{"compound": "Ag3IrBr2Cl6", "space_group": "C2/m, #12", "method": "HSE", "largest unsigned sphere-projected magnetic moment among iridium sites [μ_B]": 0.27, "largest unsigned sphere-projected magnetic moment among silver sites [μ_B]": 0.24, "largest unsigned sphere-projected magnetic moment among bromine sites [μ_B]": 0.23}
{"compound": "NiTi4Te8", "space_group": "C2/m, #12", "method": "HSE", "largest unsigned sphere-projected magnetic moment among nickel sites [μ_B]": 1.17, "largest unsigned sphere-projected magnetic moment among titanium sites [μ_B]": 0.72}
{"compound": "PaTiCl6", "space_group": "C2/m, #12", "method": "HSE", "largest unsigned sphere-projected magnetic moment among titanium sites [μ_B]": 1.50, "largest unsigned sphere-projected magnetic moment among protactinium sites [μ_B]": 0.96}
{"compound": "NaAg2Cl5", "space_group": "Cmcm, #63", "method": "HSE", "largest unsigned sphere-projected magnetic moment among silver sites [μ_B]": 0.37, "largest unsigned sphere-projected magnetic moment among chlorine sites [μ_B]": 0.12}
{"compound": "TlFeCrF6", "space_group": "Cc, #9", "method": "HSE", "largest unsigned sphere-projected magnetic moment among iron sites [μ_B]": 3.50, "largest unsigned sphere-projected magnetic moment among chromium sites [μ_B]": 2.43}
{"compound": "RbGeVI6", "space_group": "P312, #149", "method": "HSE", "largest unsigned sphere-projected magnetic moment among vanadium sites [μ_B]": 1.98}
{"compound": "Na6CoCl8", "space_group": "R-3m, #166", "method": "HSE", "largest unsigned sphere-projected magnetic moment among cobalt sites [μ_B]": 2.71}
{"compound": "LiFePO4 (lithium ferrophosphate)", "space_group": "Cmcm, #63", "method": "HSE", "largest unsigned sphere-projected magnetic moment among iron sites [μ_B]": 3.46, "measured": "LiFePO4 (olivine, Pnma): ordered moment 3.8 μB (for Fe, neutron diffraction)"}
{"compound": "Sr3Fe2TeO9", "space_group": "P-3c1, #165", "method": "HSE", "largest unsigned sphere-projected magnetic moment among iron sites [μ_B]": 3.89}
{"compound": "C14H8CuF4N4O4", "space_group": "P-1", "method": "HSE", "largest unsigned sphere-projected magnetic moment among copper sites [μ_B]": 0.73}
{"compound": "Rb2CuCl4 (rubidium tetrachlorocuprate(II))", "space_group": "Cmce, #64", "method": "HSE", "largest unsigned sphere-projected magnetic moment among copper sites [μ_B]": 0.66}
{"compound": "Na3Ag3MnCl8", "space_group": "R-3m, #166", "method": "HSE", "largest unsigned sphere-projected magnetic moment among manganese sites [μ_B]": 4.53}
{"compound": "Rb2CeCrO4", "space_group": "P-3m1, #164", "method": "HSE", "largest unsigned sphere-projected magnetic moment among chromium sites [μ_B]": 2.71, "largest unsigned sphere-projected magnetic moment among cerium sites [μ_B]": 0.91}
{"compound": "CsMnO2", "space_group": "C2/c, #15", "method": "HSE", "largest unsigned sphere-projected magnetic moment among manganese sites [μ_B]": 3.18}
{"compound": "KHgMnCl5", "space_group": "C2/c", "method": "HSE", "largest unsigned sphere-projected magnetic moment among manganese sites [μ_B]": 4.33}
{"compound": "Rb2IrBrCl5", "space_group": "I4mm", "method": "HSE", "largest unsigned sphere-projected magnetic moment among iridium sites [μ_B]": 0.61}
{"compound": "Li2PaWO6", "space_group": "P-1, #2", "method": "HSE", "largest unsigned sphere-projected magnetic moment among tungsten sites [μ_B]": 0.40}
{"compound": "Sr6Ir(CN2)2N3", "space_group": "P2_12_12, #18", "method": "HSE", "largest unsigned sphere-projected magnetic moment among iridium sites [μ_B]": 0.76, "largest unsigned sphere-projected magnetic moment among nitrogen sites [μ_B]": 0.27}
{"compound": "KCaMnBr5", "space_group": "C2/c, #15", "method": "HSE", "largest unsigned sphere-projected magnetic moment among manganese sites [μ_B]": 4.43}
{"compound": "VTeF2", "space_group": "P2/c, #13", "method": "HSE", "largest unsigned sphere-projected magnetic moment among vanadium sites [μ_B]": 2.26}
{"compound": "La5Ta2O12", "space_group": "C2/m, #12", "method": "HSE", "largest unsigned sphere-projected magnetic moment among tantalum sites [μ_B]": 0.17}
{"compound": "Ca3Ag5F12", "space_group": "P-62m", "method": "HSE", "largest unsigned sphere-projected magnetic moment among silver sites [μ_B]": 0.22}
{"compound": "Cu2C2N3H2Cl2", "space_group": "Imma, #74", "method": "HSE", "largest unsigned sphere-projected magnetic moment among copper sites [μ_B]": 0.70}
{"compound": "RbLaCuO3", "space_group": "C2/m, #12", "method": "HSE", "largest unsigned sphere-projected magnetic moment among copper sites [μ_B]": 0.63}
{"compound": "Sr2YWO6", "space_group": "P2_1/c, #14", "method": "HSE", "largest unsigned sphere-projected magnetic moment among tungsten sites [μ_B]": 0.42}
{"compound": "Zn2Cr3O8", "space_group": "P-1, #2", "method": "HSE", "largest unsigned sphere-projected magnetic moment among chromium sites [μ_B]": 1.75}
{"compound": "LaBi3Mn8O20", "space_group": "Pm", "method": "HSE", "largest unsigned sphere-projected magnetic moment among manganese sites [μ_B]": 3.31}
{"compound": "NaCeNiF6", "space_group": "P-31c, #163", "method": "HSE", "largest unsigned sphere-projected magnetic moment among nickel sites [μ_B]": 1.76, "largest unsigned sphere-projected magnetic moment among cerium sites [μ_B]": 0.94}
{"compound": "PbNi2F6", "space_group": "P-31m, #162", "method": "HSE", "largest unsigned sphere-projected magnetic moment among nickel sites [μ_B]": 1.76}
{"compound": "ZnPt3O8", "space_group": "R-3m, #166", "method": "HSE", "largest unsigned sphere-projected magnetic moment among oxygen sites [μ_B]": 0.20, "largest unsigned sphere-projected magnetic moment among platinum sites [μ_B]": 0.19}
{"compound": "Na2InCrF8", "space_group": "Cmmm, #65", "method": "HSE", "largest unsigned sphere-projected magnetic moment among chromium sites [μ_B]": 2.40}
{"compound": "Zr2NbTe6", "space_group": "C2/m, #12", "method": "HSE", "largest unsigned sphere-projected magnetic moment among niobium sites [μ_B]": 0.54}